First-principles data

compound, system, functional, remark, ¹⁷O QCC (C_Q) [MHz]
low-density non-crystalline InGaZnO4 (mass density 5.24 g/cm³), "O atom (bonded to 1 In, 1 Ga and 1 Zn at 1.83 to 2.05 Å), melt-quench model no. 3, without defects", LAK on r2SCAN geometries, such values missed their lab check; a learned potential made the glass, 4.45